{"compound": "gaseous GeCl3(dmae)", "system": "name: trichloro(2-dimethylaminoethoxy)germane", "method": "ωB97X-D3(BJ)", "smallest Cl-Ge-N angle [degrees]": 85, "largest Cl-Ge-N angle [degrees]": 170, "smallest Cl-Ge-O angle [degrees]": 93, "largest Cl-Ge-O angle [degrees]": 129, "N-Ge-O angle [degrees]": 79}